r2SCAN predicts that the Ba₃Nb/a-HfSiO₄ interface (remark: a learned potential made the glass; this method failed a lab check: effective work function on HfO₂) has an effective work function of 3.66 eV.
r2SCAN+rVV10 gives Pmna PdP2O6(010) on F-43m GaAs(100) a shortest distance across of 1.93 Å.